Simulation summary

We ran HISS on Ba2SeH2 (space group I4/mmm, #139) (+0.5% (100) biaxial strain) and found that its computed bandgap is 3.24 eV.
We ran PBEsol on IrSnNaH6 (space group P3m1, #156) and found that its computed bandgap is 1.34 eV.
When KCs3S2 (space group P-4m2, #115) is calculated with AM05, the computed bandgap is 1.99 eV.
When ZnMgS2 (space group P-4m2, #115) (+2% biaxial (001) strain at constant perpendicular cell length) is calculated with PBEsol, the computed bandgap is 2.35 eV.
We ran AM05 on VSe (vanadium(II) selenide) (space group Pnma, #62) and found that its computed bandgap is 0.00 eV.
We ran GW (G0W0 from HSE06) on Ag2GeS2Te (space group Cmc21, #36) and found that its computed bandgap is 1.64 eV.
We ran HSE06 on AuLa2CaSr (space group P4/mmm, #123) (fixed SrCaLa2Rh cell) and found that its computed bandgap is 0.00 eV.
We ran HSEsol on In3GaTe2SeS (space group Cm) and found that its computed bandgap is 1.11 eV.
When TiW2Nb2C5 (space group P3m1, #156) is calculated with r2SCAN, the computed bandgap is 0.00 eV.
We ran r2SCAN on Sn2Co2Ge (space group P-3m1, #164) and found that its computed bandgap is 0.00 eV.
We ran LC-ωPBE on MgHg5Se4Te2 (space group P3m1) (-1% biaxial strain in the (0001) plane) and found that its computed bandgap is 4.13 eV.
We ran PBEsol on Ag3ScY2 (space group P4/mmm, #123) (fixed Y2ScCu3 cell) and found that its computed bandgap is 0.00 eV.